DFT results

amorphous SiCN:H dielectric whose H atomic fraction is 39% (represented by Si36N22C28H54), reaction Si-N + CH3OH → Si-OCH3 + H-N of one molecule with one Si-N bond, local geometry of one site picked for a low-energy final state: 1.79 Å bond from the attacked Si (4 N ligands) to the leaving N (bound to 3 Si, angles to the bond 112° and 127°) / rev-vdW-DF2 on r2SCAN+rVV10 geometries (remark: not checked against measurements; the glass is a bond-switching model) / pre-reaction complex (PRC) formation energy from the free gas molecule and the empty glass host -0.50 eV
a-SiC:H (42 at.% H, Si40C44H60), reaction Si-Si + HF → Si-F + H-Si of one molecule with one Si-Si bond, one 2.4 Å bond screened for low saddle-point energy, nearest neighbours 3 C plus 1 Si for the attacked Si and 3 C plus 1 Si for the leaving Si, whose remaining bonds lie 96°, 101° and 118° from this one / PBE0-D3(BJ) on r2SCAN+rVV10 geometries (remark: not checked against measurements; the glass is a bond-switching model) / pre-reaction complex (PRC) formation energy from the free gas molecule and the empty glass host -0.34 eV
OSG network (SiCOH) of composition Si27C18O45H54 with 1.5 silicon atoms per CH3 group, reaction Si-CH3 + HBr → Si-Br + CH4 of one molecule with one Si-CH3 bond, a single typical 1.85 Å bond between the attacked Si (bound to 3 O, 1 C) and the leaving C (bound to 3 H, 1 Si, angles to the bond 108°, 112°, 113°) / rev-vdW-DF2 on r2SCAN+rVV10 geometries (remark: not checked against measurements; the glass is a bond-switching model) / pre-reaction complex (PRC) formation energy from the free gas molecule and the empty glass host -0.30 eV